Computed values

r2SCAN meta-GGA run on TlAgSe (space group Pnma) finished: pressure coefficient of the band gap dE_g/dP = -9.6 meV/GPa, computed band-gap deformation potential dE_g/d ln V = 0.42 eV, bulk modulus −V(∂P/∂V) = 43.8 GPa
r²SCAN+rVV10 shifted to the HSE06 gap run on C20H14S2 (space group P-1) finished: energy at which direct absorption first reaches 1 per micrometre = 3.12 eV, computed onset–gap separation (E_onset − E_gap) = 0.08 eV, energy at which direct absorption first reaches 10 per micrometre = 3.49 eV, 589 nm absorption coefficient due to k-conserving transitions = 0.00 per μm, maximum theoretical PV efficiency for a 0.5-micrometer-thick absorber (direct absorption only) = 2.8 %
r²SCAN shifted to the HSE06 gap run on Na3OsN3 (space group Cmcm) finished: energy at which direct absorption first reaches 1 per micrometre = 3.77 eV, computed onset–gap separation (E_onset − E_gap) = 0.49 eV, energy at which direct absorption first reaches 10 per micrometre = 4.09 eV, 589 nm absorption coefficient due to k-conserving transitions = 0.00 per μm, maximum theoretical PV efficiency for a 0.5-micrometer-thick absorber (direct absorption only) = 1.1 %
r²SCAN+U+rVV10 run on Li2SrMnCl8 (space group P-1) finished: splitting between the top valence band and the next same-spin band = 0.00 eV